TiZrSn2O6 (space group Pmm2, No. 25); PBEsol; calculated minimum direct energy gap: 1.480 eV
ZnGeO2 (space group Cmc21, No. 36); HSE06@PBE; calculated minimum direct energy gap: 3.024 eV
InGa3Al2N6 (space group Cm); PBEsol; calculated minimum direct energy gap: 1.631 eV
SnC (space group P63mc, No. 186), under uniaxial strain of -3% in the [1-100] direction; WC; calculated minimum direct energy gap: 0.834 eV